When BH2I* → BH2* + I* on Mo(111) is calculated with harmonic transition-state theory on RPBE//rev-vdW-DF2 (remark: no saddle was found on the path; a reactant or product has no intact minimum), the log10 of the reverse rate constant in s⁻¹ at 300 °C, per site at unit coverages is -16.3.